Simulation summary

[PBE] manganese silicon nitride (MnSiN₂) (Cm), under uniaxial strain of -4.5% in the [001] direction: largest spin moment on one atom = 1.701 μB
[HSEsol] VLiP₃O₁₀H (C2): largest spin moment on one atom = 1.530 μB